DFT results

SnPbCd2Br4I4 (P-1) | hybrid DFT (HSE06) | calculated band gap E_g: 2.91 eV
SnLaBiPbO6 (R3) | PBEsol0 | calculated band gap E_g: 3.42 eV